DFT results

We ran HSEsol on NiNbTa (No. 69) and found that its computed E_gap is 0.00 eV.

When YbLaH2O4 (No. 6) ((100) biaxial strain, ε = -0.8%) is calculated with HSE06 hybrid DFT, the V/N is 11.6 Å3/atom.

We ran DFT-LDA on MoCl6 (P-31m) (at 0.5 GPa) and found that its effective mass of electrons is 0.95 m_e.

When ordered Ta0.75Nb0.25Co2Ga (No. 221) (ferromagnetic (001) planes stacked antiferromagnetically) is calculated with r2SCAN meta-GGA, the computed E_gap is 0.00 eV.

We ran vdW-DF3-opt2 on Bi2Sb4SeTe8 (No. 8) and found that its computed lowest direct bandgap is 0.286 eV.

We ran r2SCAN meta-GGA on Te2SeSO8 (No. 8) (+1% [010] uniaxial strain, lateral dimensions fixed) and found that its effective mass of electrons is 0.54 m_e.

We ran HSE12 on MnN (I4/mmm) (+2% biaxial strain in the (001) plane) and found that its net magnetization is 0.00 μB/atom.

When Co2GdGe2 (No. 139) (sheared by +1.5% between the [001] and [100] axes) is calculated with r2SCAN meta-GGA (remark: doubtful), the electronic DOS in a window of about ±0.4 eV centered on the Fermi energy is 0.495 states/eV per atom, the strain energy is -5.561 meV atom⁻¹ and the τ is 1.455 GPa.